- CaTiO3 (R-3), (10-11) surface, 13.1 Å film: LDA ionization potential (IP) 5.25 eV